1. Ti3NbFe2(1 1 0) slab in P4/mmm, 4.1 Å thick film: LDA DOS within ~0.2 eV of EF 0.964 states/eV per atom
2. barium hexafluoroplumbate(IV) in R-3, (11-20) slab, 3.7 Å thick film: PBEsol+D3(BJ) calculated Eg 3.6 eV
3. Ca5Ag in C2/m, neutral Ag interstitial, 36-atom cell, Ag-rich: PET-OMat-S (machine-learned potential) E_f -0.3 eV
4. Fe7Co(1 1 0) slab in Fmmm, 7.9 Å thick film: GGA-PBEsol (remark: doubtful) surface energy 3.0 J/m2